Calculated properties

| formula | symmetry | case | method | result |
|---|---|---|---|---|
| Be2SnSiAs4 | I-4 | Bi substituting for As, 12.5% Bi | HSE06 hybrid DFT | lattice constant a 5.548 Å; lattice constant c 11.11 Å; mean distance from the doped site to its 4 nearest neighbours 2.580 Å; change in volume per atom 4.522 % |
| hexagonal silver nickelate | P63/mmc | Co(Ag) defect, site fraction 1/8 | r2SCAN meta-GGA | lattice constant a 2.923 Å; lattice constant c 12.14 Å; mean distance from the doped site to its 2 nearest neighbours 1.776 Å; change in volume per atom -0.685 % |
| SnAg2MgSe4 | I-42m | - | r2SCAN meta-GGA | lattice constant a 5.943 Å; lattice constant c 12.42 Å |
| SnZrBr6 | R-3 | Se substituting for Br, 1 in 24 | r2SCAN meta-GGA | lattice constant a 6.889 Å; mean distance from the doped site to its 2 nearest neighbours 2.636 Å; change in volume per atom -0.291 % |
| AgIr3Sc4 | P4/mmm | - | r2SCAN meta-GGA | lattice constant a 3.178 Å; lattice constant c 13.86 Å |
| GaSc2YN | P4/mmm | - | r2SCAN meta-GGA | lattice constant a 4.410 Å; lattice constant c 4.691 Å |
| In2GaAl3P6 | P3m1 | - | r2SCAN meta-GGA | lattice constant a 3.953 Å; lattice constant c 19.59 Å |
| Ni7CoFe4 | P-1 | - | r2SCAN meta-GGA | lattice constant a 4.357 Å; lattice constant b 4.972 Å; lattice constant c 6.546 Å |
| MoW2 | C2/m | Ta(W) defect (next to 6 Mo and 2 W), site fraction 1/16 | r2SCAN meta-GGA | lattice constant a 4.476 Å; lattice constant b 13.45 Å; lattice constant c 3.166 Å; mean distance from the doped site to its 8 nearest neighbours 2.760 Å; change in volume per atom 0.403 % |
| ordered Hg0.4Zn0.6Te | Cm | - | r2SCAN meta-GGA | lattice constant a 7.701 Å; lattice constant b 4.447 Å; lattice constant c 18.41 Å |
| black zinc diphosphide | - | Ga(P) defect (site 3 of 4), site fraction 1/16 | r2SCAN meta-GGA | lattice constant a 8.829 Å; lattice constant b 7.410 Å; lattice constant c 7.555 Å; mean distance from the doped site to its 4 nearest neighbours 2.543 Å; change in volume per atom 2.034 % |
| Ni4Hf3As4 | P1 | - | r2SCAN meta-GGA | lattice constant a 3.789 Å; lattice constant b 6.382 Å; lattice constant c 7.183 Å |